Task: estimate the r²SCAN result for an In atom (with a share of the trapped electrons; neighbours O at 2.14, 2.16 and 2.18 Å; nearest metal Zn at 2.54 Å; 2.04 Å from the defect) at an O vacancy holding one H (charge -1; as H on metal; the missing O was bonded to 2 In, 1 Ga and 1 Zn; nearest metals Zn at 1.6 Å, In at 2.0 Å, In at 2.7 Å, Ga at 3.3 Å and Zn at 3.4 Å) in a-InGaZnO<sub>4</sub> at a low density of 5.53 g/cm³ (remark: a learned potential made the glass; metals trap two of the electrons, and in HSE06 such forms are almost never as stable as charge +1; includes a lasting rearrangement of the glass).
Answer: change in atomic-sphere s occupancy Δn<sub>s</sub> (same atom, with the defect minus without) 0.29